Computed values

| Formula | Space group | Functional | Result |
|---|---|---|---|
| Cu₂ScY | P4/mmm | DFT-r2SCAN | field gradient Vzz (Y) 2.38 ×10²¹ V/m²; field gradient's asymmetry (Y) 0.00; field gradient Vzz (Sc) -0.77 ×10²¹ V/m²; field gradient's asymmetry (Sc) 0.00; quadrupole coupling size (Sc) 4.10 MHz; highest NQR line (Sc) 0.879 MHz |
| CsPdHBr6 | P-1 | DFT-r2SCAN | r2SCAN gap without the coupling 0.70 eV |
| Ba₂N₅NbW | Cmc2₁ | DFT-r2SCAN | nearest neighbours (W–N) 1.78 Å; nearest neighbours (Nb–N) 1.81 Å; nearest neighbours (Ba–N) 2.75 Å |
| GeHf₂Pt₂Sn | Pm | r²SCAN shifted to the HSE06 gap | calculated onset above band gap 0.62 eV; onset of direct absorption at 10 per μm 2.37 eV; direct absorption at 589 nm 3.5 per μm; efficiency of an ideal solar cell 0.5 μm thick by direct absorption 15.9 % |
| Mg2RhZn6 | P-3m1 | DFT-r2SCAN | states at the Fermi level 0.31 per eV per atom |
| AgCuRhO4 | Imma | DFT-r2SCAN | magnetisation 0.14 T; spin polarisation at Fermi level -72 % |
| Rb4AgAuSb2 | C2/m | r²SCAN+rVV10 shifted to the HSE06 gap | refractive index at 589 nm (along b) 2.78; refractive index at 589 nm (at 28° from c) 3.35; refractive index at 589 nm (at 29° from a) 3.79 |
| Na2Pb3ZrS6 | C2/m | DFT-r2SCAN | mean Bader basin volume (Na) 9.4 Å³; mean Bader basin volume (Pb) 24.6 Å³; mean Bader basin volume (Zr) 13.0 Å³; mean Bader basin volume (S) 30.4 Å³ |